Calculated properties

A substitutional nitrogen impurity at the oxygen site in R-niobium pentoxide (Wyckoff position 4i (0.15, 0, 0.51)) was studied in hybrid DFT (HSE06) (remark: further charges may be stable), where its transition level above valence band (+3/+2) equals 2.11 eV, its transition level below conduction band (+3/+2) equals 1.70 eV, its transition level above valence band (+2/-1) equals 2.43 eV and its transition level below conduction band (+2/-1) equals 1.39 eV.
Within hybrid DFT (HSE06), a pair made of substitutional germanium and an interstitial nickel atom in silicon (remark: Ge_Si–Ni_i(+1) is lower with its parts further apart; shallow levels aren't counted) is found to have a highest stable charge of 1 e.
A substitutional lithium impurity at the mercury site in ordered Mg0.75Hg0.25S [P-43m, cubic] was studied in r²SCAN with HSE06 band edges, where its zero phonon line (electron capture at charge 0) equals 2.11 eV, its relaxation energy (electron capture at charge 0) equals 0.81 eV, its mean phonon energy (electron capture at charge 0) equals 29 meV, its lower bound on the Huang Rhys factor (electron capture at charge 0) equals 27.9, its classical barrier to nonradiative capture (electron capture at charge 0) equals 0.52 eV and its emission peak if radiative (electron capture at charge 0) equals 1.29 eV.
a (101)-oriented Bi2MgNi2Zr surface [I-42d, tetragonal] (Ni termination above MgBi, from the bulk band edges) was studied in hybrid DFT (HSE06), where its electron affinity equals 3.57 eV.
Within DFT (r2SCAN), a (111)-oriented rhodium surface (Rh termination above Rh) is found to have an outer atoms move out from slab middle (Rh) of -0.06 Å.
The oxygen self-interstitial in N12OP6Zn4 [I-43m, cubic] was studied in r²SCAN with HSE06 band edges, where its zero phonon line (hole capture at charge -1) equals 2.82 eV, its relaxation energy (hole capture at charge -1) equals 2.33 eV, its mean phonon energy (hole capture at charge -1) equals 16 meV, its lower bound on the Huang Rhys factor (hole capture at charge -1) equals 142.3 and its classical barrier to nonradiative capture (hole capture at charge -1) equals 0.03 eV.
Within hybrid DFT (HSE06), a pair made of a substitutional fluorine impurity at the oxygen site and the hafnium vacancy in ordered Hf0.5Zr0.5O2 [Pc, monoclinic] (compositionally ordered alloy) (remark: F_O–v_Hf(+1) can rearrange into a lower defect; the host may rearrange around F_O–v_Hf(+1); F_O–v_Hf can rearrange into a lower defect; v_Hf(0) can rearrange into a lower defect; the host may rearrange around v_Hf(0); v_Hf can rearrange into a lower defect) is found to have a binding energy (positive if they attract) (F_O(+1) + v_Hf(0) → F_O–v_Hf(+1)) of 0.51 eV.
Pb on Zr's site in Pb2ZrTiO6 [P4mm] was studied in hybrid DFT (HSE06), where its transition level above valence band (0/-2) equals 2.11 eV and its transition level below conduction band (0/-2) equals 1.37 eV.
A substitutional zirconium impurity at the lanthanum site in AgLa3Se7Si [P63, hexagonal] was studied in r²SCAN with HSE06 band edges, where its transition level above valence band (+1/0) equals 1.71 eV and its transition level below conduction band (+1/0) equals 0.65 eV.
Mg on Ge's site in post-perovskite MgGeO3 [Cmcm] was studied in r²SCAN with HSE06 band edges (remark: further charges may be stable), where its emission width at 300 K (electron capture at charge -1) equals 0.78 eV.
Within r²SCAN+U, a (110)-oriented inverse spinel nickel gallate surface [P4122, tetragonal] (half a plane of Ga termination above NiGaO4, Ga, NiGaO4, Ga, NiGaO4 and Ga) is found to have a moment within spheres of topmost atoms (Ni) of 1.62 μB.
Within hybrid DFT (HSE06), the cadmium self-interstitial in ordered Cd0.75Zn0.25Te [I-42m, tetragonal] (remark: further charges may be stable) is found to have a transition level above valence band (+2/+1) of 1.32 eV, a transition level below conduction band (+2/+1) of 0.39 eV, a transition level above valence band (+1/0) of 1.50 eV and a transition level below conduction band (+1/0) of 0.21 eV.
A pair made of a substitutional carbon impurity at the oxygen site and a substitutional carbon impurity at the oxygen site in beta-gallium oxide was studied in DFT (r2SCAN), where its binding energy (positive if they attract) (C_O(0) + C_O(+1) → C_O–C_O(+1)) equals 3.32 eV, its binding energy (positive if they attract) (C_O(-1) + C_O(0) → C_O–C_O(-1)) equals 2.90 eV and its binding energy (positive if they attract) (C_O(-1) + C_O(-1) → C_O–C_O(-2)) equals 2.81 eV.
The (012) surface of NiCu3 [Pmmm] (ending in NiCu3 over NiCu3) was studied in DFT (r2SCAN), where its surface energy equals 1.75 J/m².
a (101)-oriented FeSiZr surface [Pnma, orthorhombic] (ZrSi termination above Zr) was studied in DFT (r2SCAN), where its tensile surface stress averaged over directions equals 0.6 N/m.
Within DFT (r2SCAN), the neutral zinc vacancy in olivine-type lithium zinc bromide (Zn-rich growth conditions) is found to have a change of net moment of 0.0 μB.